- PbBi$_2$ZrO$_6$ (No. 146): MACE-MPA-0 (machine-learned potential) formation energy per atom -1.9 eV/atom